BaYAuSi3 (Fmmm) | r²SCAN | interband ε2 (0.5 eV): 22 | interband ε2 (0.75 eV): 14 | interband ε2 (1 eV): 8.9 | interband ε2 (1.25 eV): 8.0 | interband ε2 (1.5 eV): 15 | interband ε2 (2 eV): 19
C40 Si2Ta (P6_422) | r²SCAN | interband ε2 (3 eV): 23 | interband ε2 (5 eV): 19
HfMn2 (R-3m) | r²SCAN | interband ε2 (3 eV): 17 | interband ε2 (5 eV): 8.9
LaCuGa (C2/m) | r²SCAN | interband ε2 (3 eV): 9.4 | interband ε2 (5 eV): 8.1
Al4PdRh5 (P4/mmm) | r²SCAN | interband ε2 (3 eV): 12 | interband ε2 (5 eV): 5.1
V2GaC (R3m) | r²SCAN | interband ε2 (0.5 eV): 37 | interband ε2 (0.75 eV): 24 | interband ε2 (1 eV): 21 | interband ε2 (1.25 eV): 21 | interband ε2 (1.5 eV): 23 | interband ε2 (2 eV): 17
Al3MnSr (Pm-3m) | r²SCAN | interband ε2 (3 eV): 15 | interband ε2 (5 eV): 7.3
Ni2S2Tl (I4/mmm) | r²SCAN | interband ε2 (3 eV): 6.0 | interband ε2 (5 eV): 7.7
CaPt4Tl (F-43m) | r²SCAN | interband ε2 (3 eV): 20 | interband ε2 (5 eV): 7.1
CdDy2Ge2 (P4/mbm) | r²SCAN | interband ε2 (3 eV): 21 | interband ε2 (5 eV): 8.1
La2Pd3Al4Sn (P-4m2) | r²SCAN | interband ε2 (0.5 eV): 71 | interband ε2 (0.75 eV): 51 | interband ε2 (1 eV): 25 | interband ε2 (1.25 eV): 19 | interband ε2 (1.5 eV): 16 | interband ε2 (2 eV): 19
InMg5Sn3 (P6_3/mcm) | r²SCAN | interband ε2 (3 eV): 11 | interband ε2 (5 eV): 2.1